Simulation summary

rev-vdW-DF2 run on ZrHCpCl2 adsorbed on Al-terminated D023-ZrAl3(110) finished: Zr-H bond length within the adsorbate = 1.95 Å